Simulation summary

HSE06 ΔSCF on r2SCAN+rVV10 geometries gives a surface O atom (bonded to Zr, and to Hf of the adsorbate; 0.4 Å above the adsorbate-free surface's top heavy atom) beside the adsorbed product of the step O-H* + O-Hf(C5H5)(NMe2)2* → (O)2Hf(C5H5)(NMe2)* + HNMe2 (earlier: HfCp(NMe2)3 binds at O-H and loses NMe2 as HNMe2) on hydroxylated monoclinic ZrO2(-111), with 4.5 bridging OH per nm² (coverage 0.75 per nm²) (remark: its lab check passed, but had no case like this; the product may have lower forms) a binding energy E_b of the oxygen 1s level with respect to the vacuum level of the surface without adsorbates (calibrated to one measured line) of 534.19 eV and a ΔE_B(O 1s) relative to the substrate line of -0.44 eV. RPBE-D3//r2SCAN+rVV10 predicts that SiH3(NMe2) adsorbed on bare GaAs(110) (coverage 0.74 per nm², intact) (remark: the same calculation in r2SCAN+rVV10 missed its lab check) has an adsorbate binding energy E_b (more negative = stronger binding) of -0.65 eV. r2SCAN+rVV10 predicts that Nd-doped monoclinic HfO2 (P21/c) with Nd on 6.25% of cation sites and charge-compensating vacancies on 1.56% of O sites (epitaxially strained to the (001) plane of the polar phase at +2% biaxial strain, in its own lowest-energy orientation, single Hf30Nd2O63 SQS) has a monoclinic angle β of 99.3 °, a V per cation of 34.98 Å³ and a σ_in-plane, mean (+ tensile, − compressive) of -0.4 GPa. RPBE//r2SCAN+rVV10 gives the reaction I* + H* → HI(g) (recombinative desorption) at two bonded surface atoms (Si-I and Si-H) on H-covered Si(110) surface, apart from the reacting sites (surface supercell of 1.25 nm²) (remark: r2SCAN+rVV10 missed its lab check on barriers) an activation energy of 2.60 eV. ωB97M-V//ωB97X-D3(BJ) gives the gas-phase dissociation BCl2(NEt2) → BCl(NEt2) + Cl (remark: not checked against measurements) an energy required to break the bond at T = 0 K of 5.28 eV. PBEsol on r2SCAN+rVV10 geometries predicts that a shorted MIM capacitor with a wurtzite Al0.67Sc0.33N(0001) dielectric and Pt(111) electrodes (8 cation planes thick, ordered alloy with zigzag chains of the rarer cation, fcc Pt strained to fit the film, abrupt single-domain model, with Si in place of all the outermost cations at its top interface, polarized toward the top interface) (remark: the same calculation in HSE06 missed its lab check; an electrode reconstructed) has a φ_Bn at the interface where P points from the electrode into the film of 1.40 eV, an electron barrier height for polarization directed toward the interface of 2.09 eV, a p-type SBH (polarization away from the interface) of 1.34 eV and a hole injection barrier at the electrode to which the polarization points of 0.65 eV. binary-encounter-Bethe (BEB) theory on Hartree-Fock orbitals with an ωB97M-V threshold predicts that gaseous TeOF4 (name: tetrafluorooxotellurium) (remark: not checked against measurements) has a total electron ionization cross section at 200 eV of 7.38 Å², a total electron ionization cross section at 500 eV of 4.90 Å² and a total electron ionization cross section at 1000 eV of 3.12 Å². RPBE//r2SCAN+rVV10 predicts that the reaction Br(g) → Br(surface) on initially bare Cu(111), after adsorbing 1.5 Br per nm² (0.66 nm² cell) (remark: r2SCAN+rVV10 missed its lab check) has an avg. reaction energy, zero to current coverage of -2.44 eV. DFT-LDA gives Y-doped monoclinic HfO2 (P21/c) with Y on 6.25% of cation sites and charge-compensating vacancies on 1.56% of O sites (epitaxially strained to the (001) plane of the polar phase at +1% biaxial strain, in its own lowest-energy orientation, single Hf30Y2O63 SQS) (remark: not checked against measurements) a calculated E_g (counting any defect levels) of 3.55 eV. r2SCAN+rVV10 predicts that the reaction O-H* + butanal → O-(butanal·H)* on native copper oxide modeled as Cu2O(100) with 5.6 bridging OH nm⁻² (supercell area of 1.43 nm²) has a partial charge of the reacting H atom at the transition state from Bader analysis of 0.60 e and a partial charge of the reacting C atom at the transition state from Bader analysis of 0.94 e. binary-encounter-Bethe (BEB) theory on Hartree-Fock orbitals with an ωB97M-V threshold gives gaseous Zr(OH) (name: hydroxozirconium) (remark: not checked against measurements; Hartree-Fock's electronic state may differ from DFT's) a maximum total electron ionization cross section σ_max of 7.91 Å² and an energy of the electron-impact ionisation cross-section maximum of 54 eV. LAK gives interstitial H in a stack of monoclinic ZrO2(010) between TiN(001) electrodes with 5.5 extra O per nm² (monoclinic ZrO2 side of interface 1, 10.9 Å from the outer electrode plane, sheet density 9.2×10¹³ cm⁻²) (remark: one site in one model; only one void was searched; not checked against measurements) a defect formation energy at the electrode Fermi level, referenced to H2 molecules of 0.97 eV. HSE06 hybrid DFT gives nitrogen substituting for oxygen in amorphous indium gallium zinc oxide (In:Ga:Zn = 1:1:2) (on the oxygen site formerly bound to gallium at 1.92 Å, zinc at 1.94 and 2.03 Å and indium at 2.20 Å, Fermi energy at the conduction band edge, with respect to ½N2 and ½O2) (remark: a learned potential made the glass; not checked against measurements, and a related check on crystals missed; a single hole may be bound too weakly; one site in one model) an energy required to form the defect in charge state 0 of 4.95 eV. HISS predicts that a vacant O site (Va_O) in beta-gallium(III) oxide (O sublattice position coordinated by 3 Ga atoms, mean separation 1.87 Å, total spin magnetization 1 μB (charge state +1), 0 μB (charge state 0), metastable state of the +1 defect) (remark: one charge is never the lowest (negative U); the host also self-traps holes; such values missed their lab check) has an E_em for hole capture at q = 0 (vertical, if radiative) of 1.28 eV and an E_abs for hole photoemission to the valence band from q = +1 (vertical) of 4.28 eV. r2SCAN-D4//ωB97X-D3(BJ) predicts that the exchange reaction B(CH3)3(g) + Si2H6(g) → BH(CH3)2(g) + CH3SiH2SiH3(g) (remark: not checked against measurements) has an enthalpy change from reactants to products at 298 K of 14.0 kJ/mol. scalar-relativistic ωB97M-V gives an isolated system of one neutral carbon atom and one neutral strontium atom (energies in the center-of-mass system, collision at zero impact parameter, lowest state found) (remark: not checked against measurements) a minimum approach distance at an energy of 1 eV of 1.688 Å, a minimum approach distance at an energy of 3 eV of 1.520 Å, a minimum approach distance at an energy of 10 eV of 1.286 Å, a minimum approach distance at an energy of 30 eV of 1.063 Å, a minimum approach distance at an energy of 100 eV of 0.825 Å and a minimum approach distance at an energy of 300 eV of 0.602 Å.